Computed values

fluorinated β-Ga$_{2}$O$_{3}$(010) with 11.6 F/nm², ligand transfer F* + SiBr(CH3)3 → Br* + SiF(CH3)3, which hands Br to a top Ga atom (originally bonded to 3 F and 2 O), surface unit cell of 1.37 nm² by ωB97M-V//r²SCAN+rVV10 (remark: not checked against measurements; the surface is metastable, as it has a lower form) → ΔE of the deepest bound state found vs. the separated reactants -2.15 eV
(010) facet of YF$_{3}$, ligand transfer F* + TiCl4 → Cl* + TiFCl3, which hands Cl to a top Y atom (originally bonded to 8 F), surface unit cell of 1.66 nm² by rev-vdW-DF2//r²SCAN+rVV10 (remark: not checked against measurements) → ΔE of the deepest bound state found vs. the separated reactants -0.95 eV, ΔE (most strongly bound state found → separated products) 0.90 eV
(100) facet of LiF, ligand transfer F* + BBr3 → Br* + BFBr2, which hands Br to a top Li atom (originally bonded to 5 F), surface unit cell of 1.18 nm² by ωB97M-V//r²SCAN+rVV10 (remark: not checked against measurements) → ΔE of the deepest bound state found vs. the separated reactants -1.31 eV, ΔE (most strongly bound state found → separated products) 0.88 eV